Computed values

Task: estimate the HSE06 result for a V_Si-4H complex near the Si2N2O/Si(001) interface (3.5 Å into the Si from interface 1) (remark: one site in one model; shallow levels aren't counted).
Answer: stable defect charge state q from VBM to CBM of Si 0.00 e

Task: estimate the r2SCAN result for a regular Hf atom (as a self-trapping site) near the interface of HfO2/SiO2 on Si(110) (1.8 Å into the amorphous HfO2 from interface 3, the second interface of SiO2 with HfO2, at a site bonded to 5 O) (remark: one site in one model; shallow levels aren't counted).
Answer: stable defect charge state q from VBM to CBM of Si 0.00 e

Q: What does TASK give for Ga on Si's site near the interface of SiO2 on Si(001) (model 3) (1.6 Å into the amorphous SiO2 from interface 2, at a site bonded to 4 O) (remark: one site in one model; shallow levels aren't counted)?
A: The stable defect charge state q from VBM to CBM of Si is -1 e.